Compound	System	Method	Remark	Result
single Ir-for-Ti substitution 0.6 Å deep in the Si/Ti-terminated C54-TiSi2(131) slab	a < b < c setting	BEEF-vdW on rescaled rev-vdW-DF2 geometries	the same calculation in rev-vdW-DF2 missed its lab check on pure metals	reaction energy ΔE for host + Ir(s) → Ir-substituted host + Ti(s) -0.28 eV; energy of segregation from the corresponding site 4.6 Å deep to this site (negative if favorable) -0.72 eV
α-cristobalite SiO2(101) with 4.9 single silanols per nm²	reaction O-AlMeCl* + N2O → O-AlCl(OMe)* + N2 (oxidant's insertion; following O-H* + AlMe2Cl → O-AlMeCl* + CH4; the grafted Al is bonded to one O and one OH of the surface), 1.63 nm² cell	transition-state theory on HSE06-D3(BJ)//r2SCAN+rVV10	not checked against measurements	common logarithm of the rate coefficient in s⁻¹ for reaction from the adsorbed state at T = 300 °C -4.8; common logarithm of the rate coefficient in s⁻¹ for reaction from the adsorbed state at T = 400 °C -2.2